Calculated properties

* carborundum [F-43m, #216], fully relaxed (111)[-1-12] shear deformation: PBEsol (remark: the same calculation in r2SCAN missed its lab check) ideal shear strength τ_max (first peak of true stress vs. strain) 48.1 GPa
* elemental ruthenium [P63/mmc, #194], fully relaxed (10-10)[0001] shear deformation: PBEsol (remark: the same calculation in r2SCAN missed its lab check) ideal shear strength τ_max (first peak of true stress vs. strain) 19.8 GPa
* WSi2 [I4/mmm], C11b structure, in shear on (010) along [100], other stresses relaxed: PBEsol (remark: the same calculation in r2SCAN missed its lab check; in r2SCAN an instability sets in before the peak) ideal shear strength τ_max (first peak of true stress vs. strain) 37.1 GPa
* trisilicon tetranitride [P63/m, #176], β-Si3N4 structure, (0001)[-12-10] shear, other stress components relaxed: HSE06 on r2SCAN geometries (remark: the same calculation in r2SCAN missed its lab check) ideal shear strength (estimated at the r2SCAN peak strain) 30.1 GPa
* aluminium nitride [P63mc, #186], periodically ordered alloy containing 1 Sc_Al per 4 Al lattice sites, wurtzite-type, uncharged Al3ScN4 cell with P3m1 symmetry, Sc ordered into full (0001) monolayers, shear plane (10-10), shear direction [-12-10], stress-free in all other components: r2SCAN (remark: not checked against measurements; earlier instabilities weren't tested) ideal shear strength τ_max (first peak of true stress vs. strain) 13.9 GPa, engineering shear strain at peak shear stress 21 %, ideal shear strength change (τ_alloy − τ_host)/τ_host -30.3 %
* TaN [P-6m2], WC-type structure, in shear on (10-10) along [-12-10], other stresses relaxed: r2SCAN (remark: this method missed its lab check) ideal shear strength τ_max (first peak of true stress vs. strain) 45.2 GPa, ideal-strength-to-shear-modulus ratio 0.197
* elemental silicon [Fd-3m, #227], periodically ordered alloy containing 1 Ge_Si per 8 Si lattice sites, charge-neutral Si7Ge cell with P-43m symmetry, sheared on the (111) plane in the [11-2] direction, remaining stresses relaxed to zero: r2SCAN (remark: not checked against measurements; earlier instabilities weren't tested) ideal shear strength τ_max (first peak of true stress vs. strain) 8.96 GPa, engineering shear strain at peak shear stress 38.5 %, ideal shear strength change (τ_alloy − τ_host)/τ_host -5.3 %
* scandium trialuminide [Pm-3m, #221], L12 structure, in shear on (111) along [1-10], other stresses relaxed: r2SCAN (remark: this method missed its lab check) ideal shear strength τ_max (first peak of true stress vs. strain) 8.37 GPa, ideal-strength-to-shear-modulus ratio 0.099
* Ge [Fd-3m], in shear on (111) along [1-10], other stresses relaxed: HSE06 on r2SCAN geometries (remark: the same calculation in r2SCAN missed its lab check; a rough estimate, from a coarse k-mesh) ideal shear strength (estimated at the r2SCAN peak strain) 7.72 GPa
* wolfram [Im-3m, #229], relaxed shear on the (112) plane in the [-1-11] direction at a fixed hydrostatic pressure of −2 GPa, stress and strain measured from equilibrium at that pressure: PBEsol (remark: not checked against measurements) ideal shear strength τ_max (first peak of true stress vs. strain) 18.0 GPa, engineering shear strain at peak shear stress 17.5 %
* C [Fd-3m], ordered alloy with N on 1 of 16 C sites, neutral C15N cell of symmetry R3m, in shear on (111) along [11-2], other stresses relaxed: HSE06 on r2SCAN geometries (remark: not checked against measurements; a rough estimate, from a coarse k-mesh; the cell distorts with no load, and only one orientation of that was followed; earlier instabilities weren't tested) ideal shear strength (estimated at the r2SCAN peak strain) 38.8 GPa
* gallium monoarsenide [F-43m, #216], sheared along [11-2] on the (111) plane with hydrostatic pressure held at 8 GPa, remaining stresses relaxed, stress and strain referenced to the hydrostatically compressed crystal: HSE06 on r2SCAN geometries (remark: not checked against measurements; a rough estimate, from a coarse k-mesh) ideal shear strength (estimated at the r2SCAN peak strain) 5.67 GPa
* niobium(III) nitride [Fm-3m, #225], fully relaxed (111)[11-2] shear deformation: RPBE (remark: the same calculation in r2SCAN missed its lab check; in r2SCAN the structure is unstable, or nearly so, even before it's strained; earlier instabilities weren't tested) ideal shear strength τ_max (first peak of true stress vs. strain) 10.7 GPa
* ruthenium monoaluminide [Pm-3m, #221], sheared along [001] on the (110) plane with hydrostatic pressure held at 4 GPa, remaining stresses relaxed, stress and strain referenced to the hydrostatically compressed crystal: r2SCAN (remark: not checked against measurements; run without spin, though a magnetic state lies lower at the highest stress; in r2SCAN an instability sets in before the peak) ideal shear strength τ_max (first peak of true stress vs. strain) 20.0 GPa, engineering shear strain at peak shear stress 24.5 %
* lithium metatantalate [R3c, #161], LiNbO3-type, (0001)[2-1-10] shear, other stress components relaxed: r2SCAN (remark: this method missed its lab check) ideal shear strength τ_max (first peak of true stress vs. strain) 9.67 GPa, ideal-strength-to-shear-modulus ratio 0.097
* elemental rhodium [Fm-3m, #225], sheared along [11-2] on the (111) plane with hydrostatic pressure held at 4 GPa, remaining stresses relaxed, stress and strain referenced to the hydrostatically compressed crystal: r2SCAN (remark: not checked against measurements) ideal shear strength τ_max (first peak of true stress vs. strain) 13.0 GPa, engineering shear strain at peak shear stress 14 %